## yttrium telluride Y2Te (Pnma, No. 62)
r2SCAN+rVV10 results
states at Fermi level with spin-orbit coupling: 0.66 per eV per atom

## Ni2PdAsTe (P21/m)
DFT (r2SCAN) results
states at Fermi level with spin-orbit coupling: 0.57 per eV per atom

## TaPd6Cu3 intermetallic (P21/m, No. 11)
DFT (r2SCAN) results
states at Fermi level with spin-orbit coupling: 0.39 per eV per atom

## barium antimonide BaSb2 (P21/m, No. 11)
r2SCAN+rVV10 results
states at Fermi level with spin-orbit coupling: 0.08 per eV per atom